[r²SCAN+U] trigonal NpInCsBr6 (space group P312): neptunium site moment = 3.02 Bohr magnetons, bromine site moment = -0.03 Bohr magnetons
[DFT (r2SCAN)] orthorhombic Zr3Y (space group Pmmn): reflectivity (450 nm) = 60 %, reflectivity (550 nm) = 60 %, reflectivity (633 nm) = 60 %, reflectivity (650 nm) = 60 %